compound & space group & system & theory & remark & result \\
\hline
Eu$_{2}$STe & P4/mmm, no. 123 & - & WC & - & average v$_{F}$ 1.307 10⁵ m/s; maximum atom-resolved spin moment 6.803 Bohr magnetons \\
hafnium titanium germanide HfTiGe$_{2}$ & Amm2, no. 38 & (001) plane strained biaxially by +1% & GGA-PBE & doubtful & average v$_{F}$ 3.840 10⁵ m/s \\
Ga$_{2}$NSb & P3m1, no. 156 & - & GGA-PBE & doubtful & average v$_{F}$ 4.703 10⁵ m/s \\
hexagonal close-packed Ti & - & - & LDA & doubtful & average v$_{F}$ 2.443 10⁵ m/s \\
intermetallic Cd$_{2}$Bi & P6/mmm, no. 191 & - & r²SCAN & - & average v$_{F}$ 9.935 10⁵ m/s \\
tin cadmium selenide SnCdSe$_{2}$ & P4/mmm, no. 123 & +1.2% uniaxial deformation along [001] & GGA-PBE & doubtful & average v$_{F}$ 6.617 10⁵ m/s \\
intermetallic Ga$_{3}$Al & P4/mmm, no. 123 & - & LDA & doubtful & average v$_{F}$ 12.02 10⁵ m/s \\
HgSnSeTe & R3m, no. 160 & - & GGA-PBE & doubtful & average v$_{F}$ 7.719 10⁵ m/s \\